First-principles data

compound & symmetry & system & theory & remark & result & expt. \\
\hline
TaVCuPtPd$_{12}$ & Immm, #71 & - & BEEF-vdW & - & electronic density of states near the Fermi level (within about 0.4 eV) 0.885 states/eV per atom & - \\
MgZrAg & P4/nmm & (101) surface, 12.6 Å film & MACE-MPA-0 (machine-learned potential) & - & surface energy 1.22 J m⁻² & - \\
VMo$_2$TaS$_8$ & Pmm2, #25 & Cr at the Mo position (Cr$_{\mathrm{Mo}}$) (site 2 of 2), 1 in every 4 substituted & r²SCAN+D3(BJ) & - & electron spin polarization in an energy window around E$_F$ -23.98 %; cell spin magnetic moment 2.593 μ_B; largest local magnetic moment (spin contribution) 1.966 μ_B & - \\
ordered Cd$_{0.6}$Hg$_{0.4}$S$_{0.4}$Te$_{0.6}$ & R3m, #160 & - & DFT-PBEsol & - & V/N 30.3 Å³/atom & - \\
Nb$_2$TeS$_2$ & Cm, #8 & - & MACE-MPA-0 (machine-learned potential) & doubtful: it relaxed to a cell whose proportions differ from the given one's by over 8% & formation energy -0.81 eV per atom & - \\
(100)-oriented MgIrZn$_2$ surface & I$\bar{4}$m2, #119 & 7.5 Å thick film & DFT-PBEsol & - & calculated bandgap 0.00 eV & - \\
CaPdNiAl$_5$ & Imm2, #44 & neutral Ni-site vacancy (V$_{\mathrm{Ni}}$), 32-atom host supercell & r²SCAN+rVV10 & - & electronic density of states near the Fermi level (within about 0.4 eV) 0.336 states/eV per atom & - \\
Cu$_2$SnBr$_6$ & - & neutral Br-site vacancy (V$_{\mathrm{Br}}$) in a sheet, 36-atom host supercell & DFT-r2SCAN & - & cell spin magnetic moment 1 μ_B; largest local magnetic moment (spin contribution) 0.159 μ_B & - \\
BaLaSi2 & Cmcm & (100) surface, 11.4 Å film & DFT-PBEsol & - & calculated bandgap 0.00 eV & - \\
MgO & P3m1 & N substituting for O (site 4 of 6), 1 in 24 & DFT-PBEsol & - & calculated max. energy gap near E$_F$ 2.224 eV; calculated occupied-unoccupied gap 0.000 eV & undoped MgO (rock-salt, Fm-3m): band gap = 7.8 eV (approximate) \\
ZrScPd$_{16}$ & C2/m, #12 & - & DFT-HSE06 & doubtful: it includes the strain energy of another functional's geometry & energy relative to the composition-weighted average of ScPd$_8$ and ZrPd$_8$ in their I4/mmm forms -0.289 meV/atom & - \\
Ga2S2Te & I41md & Se substituting for Ga, 1 in 12 & mBEEF & doubtful: it includes the strain energy of another functional's geometry & substitution energy E$_{sub}$ 3.15 eV & - \\
Tl$_3$SeF & P2$_1$/m, #11 & - & HSEsol & - & calculated smallest direct gap 1.406 eV & - \\
ZrTaIr$_2$Si$_2$ & P2$_1$/m, #11 & - & DFT-r2SCAN & - & unit cell dimension a 6.482 angstrom; cell parameter along the b axis 3.872 angstrom; unit-cell parameter c 7.324 angstrom & - \\
ordered PbS$_{0.625}$Se$_{0.375}$ & P2/m, #10 & Te at the Se position (Te$_{\mathrm{Se}}$) (site 1 of 2), 1 in every 6 substituted & DFT-HSE06 & doubtful: it includes the strain energy of another functional's geometry & substitution energy E$_{sub}$ 0.54 eV & - \\
CaHgO2 & P63/mmc & (11-20) surface, 7.1 Å film & SOGGA & - & ionization potential (IP) 4.72 eV & - \\